Computed values

F₂O₄Pb₂Se (C2/c)
functional: HISS
CBM effective mass: 1.08 mₑ

Si2Sb2Te3S3 (P1)
functional: rev-vdW-DF2
CBM effective mass: 0.19 mₑ